[r2SCAN+rVV10] amorphous SiBCN (hydrogen content 8 at.%, cell composition Si₂₈B₂₄N₅₄C₈H₁₀), reaction B-C + H2 → B-H + H-C of one molecule with one B-C bond, at one 1.61 Å bond picked as typical, with the attacked B bonded to 2 N and 1 C, and the leaving C to 1 B and 3 Si at angles of 102°, 110° and 132° to the bond, in the product (remark: the glass is a bond-switching model): distance from the attacked B to the leaving C = 2.78 Å, distance from the attacked B to the molecule's attacking H = 1.20 Å, distance from the molecule's attacking H to the transferred H = 2.24 Å, distance from the leaving C to the transferred H = 1.09 Å